Formula  Symmetry  Theory  Heat of formation [eV/atom]
TiBa3O5  P4/ncc  DFT (r2SCAN)  -3.18
CdSb4Te7  P-3m1  HSE06+D3  -0.17
ZnAg2SiTe4  I-4  DFT (r2SCAN)  -0.23
Bi2Ca3O  Pbam  DFT (r2SCAN)  -1.59
BiO2  C2/c  hybrid DFT (HSE06)  -0.90
vacancy-ordered double perovskite rubidium hafnium chloride  -  r2SCAN+rVV10  -2.36
ZrSi2-type hafnium disilicide  -  r2SCAN+rVV10  -0.59
CsMgPdF5  Imma  PBE0  -2.70
ytterbium chromite  Pnma  r2SCAN+U  -3.00
Rh3Y7  P63mc  DFT (r2SCAN)  -0.61
Yb2ZnSe4  Fd-3m  DFT (r2SCAN)  -1.52
titanium diantimonide  I4/mcm  DFT (r2SCAN)  -0.42